{"compound": "MAX-phase Ti₂GeC", "method": "r2SCAN", "field gradient Vzz (Ti) [×10²¹ V/m²]": 1.17, "field gradient's asymmetry (Ti)": 0.00, "quadrupole coupling size (Ti) [MHz]": 6.97, "highest NQR line (Ti) [MHz]": 1.49, "field gradient Vzz (Ge) [×10²¹ V/m²]": -21.5, "field gradient's asymmetry (Ge)": 0.00}